Cu7Ni5 in P3m1, ε_biax = +2.4% in the (0001) plane
functional: MEAM (force field)
strain energy per atom: 12.32 meV per atom
average in-plane stress (σxx + σyy)/2 (tensile > 0): 6.702 GPa

monoclinic TaBiBa2O6, -1.5% strain applied along the [010] axis
functional: GGA-PBEsol
strain energy per atom: 1.793 meV per atom
axial stress under uniaxial loading (tensile positive): -2.307 GPa

RuTa2 in C2/m, +1.2% strain applied along the [100] axis
functional: PET-OMat-S (machine-learned potential)
strain energy per atom: 1.424 meV per atom
axial stress under uniaxial loading (tensile positive): 2.241 GPa

Al2WTi2 in C2/m, ε_biax = +2.4% in the (001) plane
functional: EAM (force field)
remark: doubtful: it relaxed to a cell whose proportions differ from the given one's by over 8%
strain energy per atom: 10.40 meV per atom
average in-plane stress (σxx + σyy)/2 (tensile > 0): 3.851 GPa

HfZrZn2Ga4 in I4/mmm, +1% biaxial strain in the (110) plane, other dimensions held
functional: PET-OMat-S (machine-learned potential)
strain energy per atom: 2.532 meV per atom
average in-plane stress (σxx + σyy)/2 (tensile > 0): 2.236 GPa

Fe7InN2 in Fm-3m, -0.75% biaxial strain in the (001) plane
functional: PET-OMat-S (machine-learned potential)
strain energy per atom: 1.145 meV per atom
average in-plane stress (σxx + σyy)/2 (tensile > 0): -2.226 GPa

vacancy-ordered double perovskite cesium hexaiodoplatinate(IV), ε_biax = -0.75% in the (111) plane
functional: GGA-PBEsol
strain energy per atom: 0.387 meV per atom
average in-plane stress (σxx + σyy)/2 (tensile > 0): -0.201 GPa

Ba2Au4Zn3Ga in P-4m2, +3% biaxial strain in the (001) plane
functional: GGA-PBEsol
remark: doubtful
strain energy per atom: 4.273 meV per atom